Simulation summary

Si₂Ge≡Si• centre near the interface of SiO₂ on Si₀.₇₅Ge₀.₂₅(110) pseudomorphically strained to Si, in the Si₀.₇₅Ge₀.₂₅, 0.9 Å away from interface 2 by HISS (remark: one site in one model; shallow levels aren't counted) → stable charge with the Fermi level at the VBM of Si0.75Ge0.25 1 e, stable charge with the Fermi level at the CBM of Si0.75Ge0.25 0.00 e
the reaction cyclo[CH2CH2CH2CH2CH]* → cyclo[CH2CH2CH2CHCH]* + H* on N/Ti-terminated TiN(100) by optB88-vdW//rev-vdW-DF2 (remark: not checked against measurements) → reaction energy (each species adsorbed separately) 0.59 eV
the gas-phase dissociative ionization e⁻ + Mo(N2) → Mo + N2⁺ + 2 e⁻ by ωB97M-V//ωB97X-D3(BJ) (remark: not checked against measurements; unsure, as CCSD(T) disagrees) → thermochemical threshold energy at 0 K 15.94 eV
a-InGaZnO (In:Ga:Zn = 10:1:1), In atom (bonded to 5 O at 2.07 to 2.21 Å), defect-free, melt-quenched sample 2 by r2SCAN with semicore states (remark: such values missed their lab check, which had only other elements; a learned potential made the glass) → quadrupole coupling C_Q of ¹¹⁵In 391 MHz
amorphous In-Ga-Zn oxide (In:Ga:Zn = 5:1:6), Zn atom (bonded to 4 O; to 5 O without the defect; 3.86 Å from the defect) at interstitial H (charge -1; as H on metal; nearest metals Zn at 1.7 Å, Zn at 1.7 Å, Zn at 1.8 Å, In at 2.9 Å and Zn at 3.3 Å) by HSE06 on r2SCAN geometries (remark: such values missed their lab check; a learned potential made the glass; usually not the lowest form at this charge; includes a lasting rearrangement of the glass) → quadrupole coupling C_Q of ⁶⁷Zn -17.1 MHz
gas-phase reaction SiMe3(NEtMe) → SiHMe3 + MeN=CHMe by transition-state theory on ωB97M-V//PBE0-D3(BJ) (remark: not checked against measurements) → log10 of the high-pressure rate constant in s⁻¹ (200 °C) -22.8, log10 of the high-pressure rate constant in s⁻¹ (300 °C) -16.5, log10 of the high-pressure rate constant in s⁻¹ (400 °C) -12.1
PFO* on Mo(110) by rev-vdW-DF2 → shortest bond from adsorbate O to surface Mo 2.16 Å, shortest bond from adsorbate P to surface Mo 2.36 Å, O-P bond length within the adsorbate 1.66 Å, P-F bond length within the adsorbate 1.60 Å
Sb atom dissolved interstitially in amorphous Al₂O₃, in the +2 charge state, mean over the most stable site of each cell by r2SCAN meta-GGA (remark: a learned potential made the glass) → Bader charge of Sb 1.34 e, net spin moment 1 μB
pristine MgO(100), surface Mg atom (bonded to 5 O, and to C of the adsorbate; level with the adsorbate-free surface's top heavy atom) beside intact adsorbed AlMe3, coverage = 0.71/nm2 by HSE06 ΔSCF on r2SCAN+rVV10 geometries (remark: its lab check passed, but had no case like this; its calibration, in a metal, may not carry over) → core-level Mg 2p3/2 binding energy (from the vacuum level of the adsorbate-free surface, calibrated to one measured line) 53.86 eV
amorphous InGaZnO4, O atom (bonded to 3 In and 1 Zn; 2.76 Å from the defect) at an O vacancy (charge +2; the missing O was bonded to 1 In and 2 Zn; nearest metals In at 2.2 Å, Zn at 2.4 Å, Zn at 2.5 Å, Ga at 2.7 Å and Ga at 2.8 Å) by HSE06 on r2SCAN geometries (remark: such values missed their lab check; a learned potential made the glass) → quadrupole coupling C_Q of ¹⁷O 3.51 MHz
attack of two HF molecules in water that cleaves the Ga–N bond of Ga(OH)₂(H₂O)-NHGa(OH)₂(H₂O) (a molecular model of GaN), 3 additional explicit water molecules, 1 M preassociated etchant, incoming ligand binds to the metal first by ωB97M-V/C-PCM//B3LYP-D4 (remark: this method missed its lab check; the change with temperature is unreliable; rough, as its top isn't a saddle; the metal has fewer neighbors than in many solids, so may react far more easily than its film; the metal may hold too few waters; ωB97M-V's barriers on metals are below measured ones; forms with a further bridge, which can be much lower, were left out) → log10 of the Eyring rate per bond in s⁻¹ (80 °C, 1 mol/L of preassociated etchant) 3.3
amorphous Al₂O₃ with 7.2 OH per 100 Å² of surface, reaction OH* + MeSO3H → O3SMe* + H2O (MeSO3H = methanesulfonic acid), 1.11 nm² surface unit cell, gas-phase pressure of 10 Pa by transition-state theory on rev-vdW-DF2//r2SCAN+rVV10 (remark: this method missed its lab check on sticking probabilities; an upper limit; no saddle was found; one patch of a glass that a learned potential made; the slab has a lower form; with estimated vibrations) → log10 of the net rate per site in s⁻¹, ignoring competing reactions (150 °C) 4.2, log10 of the net rate per site in s⁻¹, ignoring competing reactions (250 °C) 4.0, log10 of the net rate per site in s⁻¹, ignoring competing reactions (350 °C) 3.7, log10 of the net rate per site in s⁻¹, ignoring competing reactions (450 °C) 3.5